First-principles data

We ran r2SCAN meta-GGA on the Ti-W-Ir compound Ti5WIr4 [P4/mmm, #123] and found that its free-carrier plasma energy without interband screening is 4.44 eV, its minimum Drude plasma frequency over polarization directions is 2.12 eV, its energy of the lowest-lying plasmon is 11.89 eV, its αs (opaque sample) is 41 %, its luminous transmittance T_lum for a 10 nm thin film is 21 % and its hyperbolic spectral bandwidth Δ(ħω) is 0.00 eV. When L21 Ru2HfAl is calculated with r2SCAN meta-GGA, the free-carrier plasma energy without interband screening is 4.74 eV, the energy of the lowest-lying plasmon is 19.02 eV, the αs (opaque sample) is 49 %, the luminous transmittance T_lum for a 10 nm thin film is 23 % and the average interband contribution to Im(ε) in the 800–2500 nm range is 16. We ran r2SCAN meta-GGA on the lithium magnesium iridium hydride LiMgIrH6 [P-43m, #215] and found that its number of electrons in occupied 5d states per Ir atom is 8.2, its occupied Ir 5d band center relative to the valence band maximum is -1.65 eV, its number of electrons in occupied 1s states per H atom is 1.3 and its occupied H 1s band center relative to the valence band maximum is -2.70 eV. We ran r2SCAN meta-GGA on the Fe-Ni-Pt compound Fe6Ni5Pt [Cmmm, #65] and found that its mean atomic volume is 11.6 A^3/atom. We ran r2SCAN meta-GGA on Sc3P [Pnma] and found that its DOS at EF is 0.53 per eV per atom. When the scandium cobalt phosphide ScCo3P2 [C2/m, #12] is calculated with r2SCAN meta-GGA, the incompressibility is 207 GPa. When the rubidium potassium silver phosphide Rb3KAg2P2 [Pm, #6] is calculated with r²SCAN+rVV10 shifted to the HSE06 gap, the refractive index at 589 nm for light polarized at 38° to a is 2.51, the n(589 nm) at 52° from c is 3.07 and the RI at 589 nm (along b) is 3.43. We ran r2SCAN meta-GGA on LaB2C [Pbam] and found that its number of electrons in occupied 2p states per C atom is 3.3 and its normalized first moment of the occupied C 2p projected density of states about EF is -4.62 eV. When the strontium silver oxide Sr5Ag2O8 [I4/mmm, #139] is calculated with r2SCAN meta-GGA, the conduction-band density-of-states effective mass is 0.81 m_e, the effective density of states in the conduction band at 300 K is 1.8e+19 cm^-3, the energy separation to the next conduction band is 1.20 eV, the hole eff. mass is 3.5 m_e, the density-of-states mass md* for holes is 5.2 m_e and the VB effective density of states at 300 K is 3e+20 cm^-3. We ran r²SCAN+U on the cesium neptunium fluoride Cs3NpF6 [C2/m, #12] and found that its valence band edge splitting ΔEv between spin channels is 4.88 eV and its opposite-spin conduction band edge above the CBM is 0.09 eV. When the barium strontium platinum boride BaSrPt8B2 [P6/mmm, #191] is calculated with r2SCAN meta-GGA, the unscreened plasma frequency is 3.78 eV, the RMS Fermi velocity is 4.69 ×10⁵ m/s, the ρ0λ product is 17.6 ×10⁻¹⁶ Ω m², the lowest free-carrier plasma energy is 3.15 eV, the largest intraband plasma frequency is 4.82 eV and the product of bulk resistivity and mean free path (ρ0λ) along the optimal axis is 11.6 ×10⁻¹⁶ Ω m². When the barium gold fluoride BaAu2F8 [I-4, #82] is calculated with r2SCAN meta-GGA, the band gap pressure coefficient is 13.1 meV/GPa, the calculated slope of Eg versus the natural logarithm of volume is -0.30 eV, the calculated aV (lowest direct gap) is -0.30 eV and the hydrostatic bulk modulus is 22.8 GPa.